Pt2MoSi3 in #26, point defect Pd_Pt (5-fold site), with 25% palladium
functional: SCAN
DOS within ~0.4 eV of E_F: 0.192 states/eV per atom

ReTa in #65
functional: DFT-PBE
DOS within ~0.4 eV of E_F: 0.567 states/eV per atom